First-principles data

At the r²SCAN+SOC level, a Ti_{Nb} center in NbCuIn2 [P4/mmm] (1 of 8 replaced) shows a D(E) averaged from about 0.4 eV below to about 0.4 eV above EF of 0.282 states/eV per atom.
At the PBEsol level, a Fe_{Si} center in Sc5Si3 [P6_3/mcm] (1 of 12 replaced) shows a substitution energy E_sub of 2.47 eV.